DFT (r2SCAN) run on UB₆O₁₂ (space group Pc, No. 7) finished: computed band gap = 1.6 eV
DFT (r2SCAN) run on BAs₃N (space group P312, No. 149) finished: volume = 23 Å³/atom
DFT (r2SCAN) run on Li₉Zn₇N₈ (space group F4̄3m, No. 216) finished: net magnetic moment = 0.0 μB/atom
the study of a defect (r2SCAN, against HSE06's band edges) run on LiMgN (lithium magnesium nitride) (space group Pnma, No. 62), C_{N} finished: defect's formation energy in mid-gap, under the growth that favours it = 2.04 eV